Simulation summary

When an isolated pair of neutral Co and Y atoms (lowest electronic state found, relative to the separate atoms) is calculated with scalar-relativistic r2SCAN (remark: not checked against measurements), the two-body interaction energy at 0.6 Å separation is 950.4 eV, the two-body interaction energy at 0.7 Å separation is 530.9 eV and the two-body interaction energy at 0.8 Å separation is 293.0 eV.